Calculated properties

* Hf2TiRh3 in Immm: r2SCAN (remark: metallic, and in good metals electrons carry most of the heat) bulk modulus divided by modulus of rigidity 2.81, compressional wave velocity 4.90 km s⁻¹, speed of sound (transverse waves) 2.40 km s⁻¹, mean acoustic wave velocity 2.70 km s⁻¹, Debye characteristic temperature 315 K, κ_L,min 0.83 W m-1 K-1
* zinc-blende InAs in F4̄3m: r²SCAN+rVV10 bulk modulus divided by modulus of rigidity 2.10, compressional wave velocity 4.19 km s⁻¹, speed of sound (transverse waves) 2.26 km s⁻¹, mean acoustic wave velocity 2.52 km s⁻¹, Debye characteristic temperature 247 K, κ_L,min 0.52 W m-1 K-1; vs experiment: longitudinal speed of sound 4.2 km/s, transverse speed of sound 2.35 km/s, Debye temperature 249 K (sphalerite)
* CsYbCl₃ in Pm3̄m: r²SCAN+rVV10 bulk modulus divided by modulus of rigidity 1.72, compressional wave velocity 3.51 km s⁻¹, speed of sound (transverse waves) 2.01 km s⁻¹, mean acoustic wave velocity 2.23 km s⁻¹, Debye characteristic temperature 212 K, κ_L,min 0.43 W m-1 K-1
* ZnInGaTe₄ in I4̄: r²SCAN+rVV10 bulk modulus divided by modulus of rigidity 1.76, compressional wave velocity 3.24 km s⁻¹, speed of sound (transverse waves) 1.84 km s⁻¹, mean acoustic wave velocity 2.05 km s⁻¹, Debye characteristic temperature 192 K, κ_L,min 0.38 W m-1 K-1
* Y₂Co₂SnSiC in Cm: r2SCAN (remark: metallic, and in good metals electrons carry most of the heat) bulk modulus divided by modulus of rigidity 1.77, compressional wave velocity 5.53 km s⁻¹, speed of sound (transverse waves) 3.14 km s⁻¹, mean acoustic wave velocity 3.49 km s⁻¹, Debye characteristic temperature 405 K, κ_L,min 1.0 W m-1 K-1
* V₄Mo₅ in C2/m: r2SCAN (remark: metallic, and in good metals electrons carry most of the heat) bulk modulus divided by modulus of rigidity 2.75, compressional wave velocity 6.39 km s⁻¹, speed of sound (transverse waves) 3.16 km s⁻¹, mean acoustic wave velocity 3.55 km s⁻¹, Debye characteristic temperature 433 K, κ_L,min 1.2 W m-1 K-1
* cubic perovskite EuPdH₃: r2SCAN (remark: metallic, and in good metals electrons carry most of the heat) bulk modulus divided by modulus of rigidity 2.36, compressional wave velocity 4.33 km s⁻¹, speed of sound (transverse waves) 2.25 km s⁻¹, mean acoustic wave velocity 2.52 km s⁻¹, Debye characteristic temperature 339 K, κ_L,min 1.0 W m-1 K-1
* Zr₂Cu₂In in P4₂/mnm: r2SCAN (remark: metallic, and in good metals electrons carry most of the heat) bulk modulus divided by modulus of rigidity 1.91, compressional wave velocity 5.15 km s⁻¹, speed of sound (transverse waves) 2.86 km s⁻¹, mean acoustic wave velocity 3.18 km s⁻¹, Debye characteristic temperature 363 K, κ_L,min 0.89 W m-1 K-1